Calculated properties

We ran r2SCAN with HSE06 band edges on an As-for-Ge substitution (As_Ge) in γ-Ge3N4 (Fd-3m, #227) (crystallographic site 16d, x/a = 0.5, y/b = 0.5, z/c = 0.5) and found that its number of unpaired electrons in the +1 charge state is 0.00, its number of unpaired electrons in the 0 charge state is 1 and its number of unpaired electrons in the -1 charge state is 0.00.
We ran hybrid DFT (HSE06) on an orthorhombic CaTa2O6(201) slab (terminated by 2 O over 2 O and Ca, from the bulk band edges) and found that its electron affinity is 2.4 eV.
We ran r2SCAN with HSE06 band edges on a Ga vacancy defect (v_Ga) in chalcopyrite AgGaS2 (I-42d, #122) (growth conditions most conducive to defect formation) (remark: further charges may be stable) and found that its defect formation energy ΔHD,q (q = +3, EF = EV) is 1.94 eV, its defect formation energy ΔHD,q (q = +2, EF = EV) is 1.58 eV, its defect formation energy ΔHD,q (q = +1, EF = EV) is 1.72 eV, its defect formation energy ΔHD,q (q = 0, EF = EV) is 2.42 eV, its defect formation energy ΔHD,q (q = -2, EF = EV) is 4.43 eV and its defect formation energy ΔHD,q (q = -3, EF = EV) is 6.07 eV.
When the (110) surface of Ag2MgInF7 (Imma) (ending in half a plane of F over F and 2 F, from the bulk band edges) is calculated with DFT (r2SCAN), the ionization energy is 6.9 eV.